First-principles data

Q: What does HSE06 give for Zn_Ga–V_As in CuAu-type GaInAs2 (ordered alloy, lowest-energy configuration for each charge state) (remark: not checked against measurements)?
A: The lowest eigenvalue of the elastic dipole tensor in charge state 0 (positive for lattice expansion) is -11.8 eV, the intermediate principal elastic dipole component, charge 0 (sign convention: positive = expansive) is -2.9 eV and the largest eigenvalue of the defect force-dipole tensor at charge 0 (positive when the defect expands the lattice) is 1.5 eV.

Q: What does r2SCAN give for C_N–Ca_Al in wurtzite AlN [P63mc] (charge state 0) (remark: such values missed their lab check)?
A: The initial-state N 1s core-level shift (CLS, binding-energy scale) from pristine bulk for one atom in the shell 3.6 Å from the defect center, higher in value of the shell's 2 site classes is 0.55 eV.